amorphous InGaZnO_x (In/Ga/Zn molar ratio 2/2/1), O atom (neighbours In at 2.09 Å (which has 6 O), In at 2.14 Å (6 O), In at 2.15 Å (5 O), Zn at 2.15 Å (5 O)), quenched structure 2, no defects by LAK ΔSCF on r²SCAN geometries (remark: not checked against measurements; a learned potential made the glass) => O 1s BE shift vs. mean O BE of the defect-free film -0.05 eV
dried amorphous SiO2 surface with strained, exposed Si and a free OH density of 1.4 nm⁻², O atom (bonded to C, and to Si of the surface) of intact adsorbed acetone, 0.69 nm⁻² coverage by PBEsol ΔSCF on r²SCAN+rVV10 geometries (remark: not checked against measurements; one small patch, and a learned potential made the glass; the surface is metastable, as it has a lower form; at best metastable, as a reacted form is lower; less sure, as electrons probably drifted into a level that the hole pulls down) => core-level O 1s binding-energy shift (relative to O bonded to C in gaseous acetone) 2.43 eV
amorphous gallium zinc oxide with an atomic Ga:Zn ratio of 1:2, O atom (neighbours Zn at 1.86 Å (which has 3 O), Ga at 1.87 Å (4 O), Ga at 1.97 Å (4 O); 2.21 Å from the defect) at an O vacancy (charge +2; the missing O was bonded to 1 Ga and 3 Zn; nearest metals Ga at 2.1 Å, Zn at 2.2 Å, Zn at 2.4 Å, Zn at 3.1 Å and Zn at 3.1 Å) by LAK ΔSCF on r²SCAN geometries (remark: not checked against measurements; a learned potential made the glass; without the cell's charged background, about 0.2 eV higher per unit of positive charge) => O 1s BE shift vs. mean O BE of the defect-free film 0.63 eV
amorphous InGaZnO_x (In/Ga/Zn molar ratio 2/3/1), O atom (neighbours Ga at 1.88 Å (which has 4 O), Zn at 1.94 Å (4 O), In at 2.33 Å (5 O); 1.53 Å from the defect) at an O vacancy (charge +2; the missing O was bonded to 2 In, 1 Ga and 1 Zn; nearest metals Ga at 1.7 Å, Zn at 2.1 Å, In at 2.4 Å, In at 2.5 Å and In at 3.5 Å) by LAK ΔSCF on r²SCAN geometries (remark: not checked against measurements; a learned potential made the glass; includes a lasting rearrangement of the glass; without the cell's charged background, about 0.2 eV higher per unit of positive charge) => O 1s BE shift vs. mean O BE of the defect-free film 0.35 eV
InGaZnO4 (amorphous, low density, 5.24 g/cm³), O atom (neighbours Ga at 1.87 Å (which has 4 O), In at 2.06 Å (4 O), Zn at 2.14 Å (4 O); 2.46 Å from the defect) at an O vacancy (charge +2; the missing O was bonded to 2 Ga and 1 Zn; nearest metals Zn at 1.7 Å, Ga at 2.6 Å, Ga at 2.8 Å, Ga at 3.6 Å and Ga at 3.7 Å) by r²SCAN ΔSCF (remark: not checked against measurements; a learned potential made the glass; includes a lasting rearrangement of the glass; without the cell's charged background, about 0.2 eV higher per unit of positive charge) => O 1s BE shift vs. mean O BE of the defect-free film 0.92 eV
amorphous InGaZnO_x (In/Ga/Zn molar ratio 1/2/1), O atom (neighbours Ga at 1.85 Å (which has 4 O), Ga at 1.85 Å (4 O), Ga at 2.04 Å (6 O); 2.68 Å from the defect) at an O vacancy (charge +2; the missing O was bonded to 2 In and 1 Ga; nearest metals In at 2.4 Å, Ga at 2.6 Å, Ga at 2.8 Å, In at 3.0 Å and Ga at 3.2 Å) by HSE06 ΔSCF on r²SCAN geometries (remark: not checked against measurements; a learned potential made the glass; without the cell's charged background, about 0.2 eV higher per unit of positive charge) => O 1s BE shift vs. mean O BE of the defect-free film 0.64 eV
monoclinic hafnium dioxide [#14], Ag interstitial defect, charge +3, atom: O with 1 Ag at 1.97 Å and 3 Hf at 2.16 to 2.25 Å, 2.0 Å from the defect by PBEsol ΔSCF on r²SCAN geometries (remark: such values missed their lab check) => O 1s core-level shift relative to the same site in the perfect crystal 1.45 eV, O 1s core-level shift with respect to the site-averaged pristine bulk value 1.21 eV
β-gallia, Si on the Ga site paired with an O self-interstitial, charge +1, on the Ga site with 4 O at 1.84 to 1.87 Å and the O site with 3 Ga at 1.84 to 1.94 Å, atom: O with 1 O at 1.44 Å and 2 Ga at 1.93 Å, bonded to the defect's own O by r²SCAN ΔSCF (remark: such values missed their lab check) => O 1s core-level shift relative to the same site in the perfect crystal 2.46 eV, O 1s core-level shift with respect to the site-averaged pristine bulk value 2.23 eV, initial-state O 1s binding-energy shift with respect to the corresponding site in the pristine crystal 2.25 eV, core-hole screening component of the oxygen 1s XPS chemical shift vs. the same crystallographic site in the defect-free crystal 0.21 eV
amorphous In-Ga-Zn oxide (In:Ga:Zn = 2:1:1), O atom (neighbours Ga at 1.94 Å (which has 5 O), Zn at 1.98 Å (4 O), In at 2.29 Å (5 O), In at 2.33 Å (5 O); 2.51 Å from the defect) at an O vacancy holding one H (charge +1; as H on metal; the missing O was bonded to 1 In, 1 Ga and 1 Zn; nearest metals Ga at 1.7 Å, Zn at 2.1 Å, In at 2.1 Å, In at 3.6 Å and In at 3.8 Å) by LAK ΔSCF on r²SCAN geometries (remark: not checked against measurements; a learned potential made the glass; without the cell's charged background, about 0.2 eV higher per unit of positive charge) => O 1s BE shift vs. mean O BE of the defect-free film -0.08 eV
SiO2 on Si0.75Ge0.25(110) strained to Si, O atom (bonded to 2 Si at 1.61 Å with an angle of 142°; 4.1 Å from the defect's centre; 3.6 Å into the amorphous SiO2 from the interface) at a Si dangling bond (backed by three O) (charge 0; spin moment 1 μB; 4.3 Å into the amorphous SiO2 from the interface) in a stack by HSE06 ΔSCF (remark: atoms' shifts narrowly missed their lab check; one small model of the interface; the mean of any spin-split line) => O 1s XPS peak shift toward higher binding energy from the average position inside the amorphous SiO2 before the defect is introduced -0.15 eV
amorphous InGaZnO_x (In/Ga/Zn molar ratio 5/1/3), O atom (neighbours Zn at 1.96 Å (which has 4 O), In at 2.04 Å (5 O), In at 2.15 Å (5 O), In at 2.41 Å (6 O)), quenched structure 4, no defects by LAK ΔSCF on r²SCAN geometries (remark: not checked against measurements; a learned potential made the glass) => O 1s BE shift vs. mean O BE of the defect-free film 0.02 eV
amorphous In-Ga-Zn oxide (In:Ga:Zn = 1:3:2), O atom (neighbours Ga at 1.83 Å (which has 4 O), Ga at 1.85 Å (4 O), Zn at 1.96 Å (4 O)), defect-free, quenched sample 7 by r²SCAN ΔSCF (remark: not checked against measurements; a learned potential made the glass) => O 1s BE shift vs. mean O BE of the defect-free film 0.58 eV
amorphous ZrO2 film on amorphous Al2O3, O atom (bonded to 2 Al at 1.87 to 1.89 Å and 2 Zr at 2.19 to 2.21 Å; 0.4 Å into the amorphous ZrO2 from the interface) in a stack by PBEsol ΔSCF on HSE06 geometries (remark: atoms' shifts narrowly missed their lab check; one small model of the interface) => core-level shift (CLS) of O 1s from its mean binding energy at interior sites of the amorphous ZrO2 0.57 eV, ΔEB(O 1s, initial state) relative to the amorphous ZrO2 interior mean -0.02 eV, O 1s final-state shift vs. the mean BE inside the a-ZrO2 layer 0.59 eV
Al2O3 (amorphous, 7.2 surface F per nm²), O atom (bonded to H and C, and to Al of the surface) of intact adsorbed EtOH, 0.90 nm⁻² coverage by HSE06 ΔSCF on r²SCAN+rVV10 geometries (remark: not checked against measurements; one small patch, and a learned potential made the glass; the surface is metastable, as it has a lower form) => core-level O 1s binding-energy shift (relative to O bonded to H and C in gaseous EtOH) 2.33 eV
bare Pt(111), O atom (in O3Ru; bonded to Ru) of the adsorbed product of the step RuO4 → RuO3* + O*, coverage 0.94 per nm² by PBEsol ΔSCF on r²SCAN+rVV10 geometries (remark: not checked against measurements; the program warned about the relaxation's electronic state; the product may have lower forms) => O 1s binding energy plus the adsorbate-free surface's work function minus the 1s binding energy of O bonded to Ru in gaseous RuO4 -4.03 eV
α-quartz germanium oxide, Ge monovacancy paired with a H interstitial defect, charge -1, atom: O with 1 Ge at 1.68 Å, 1.6 Å from the defect by PBEsol ΔSCF on r²SCAN geometries (remark: such values missed their lab check) => O 1s core-electron binding energy shift (ΔCEBE) relative to the pristine lattice -3.10 eV